formula, space group, theory, result
Zn3Na2Cl8, "R-3m, #166", r2SCAN shifted to the HSE06 gap, refractive index at long wavelengths 1.75; electronic permittivity 3.06; refractive index at 589 nm 1.78; birefringence at long wavelengths 0.019; birefringence at 589 nm 0.021; Abbe number 43
Zn10CuPt6, "P-31m, #162", r2SCAN, field gradient Vzz (Cu) 2.88 ×10²¹ V/m²; field gradient's asymmetry (Cu) 0.00; quadrupole coupling size (Cu) 15.3 MHz; highest NQR line (Cu) 7.67 MHz
In14Ru5Y16, "P2/m, #10", r2SCAN, nearest neighbours (Ru–In) 2.81 Å; nearest neighbours (Y–Ru) 2.81 Å; nearest neighbours (In–In) 2.93 Å
PdNiLaGe2, "P4/nmm, #129", r2SCAN, width of hyperbolic range 0.00 eV; mean interband ε2 from 800 to 2500 nm 32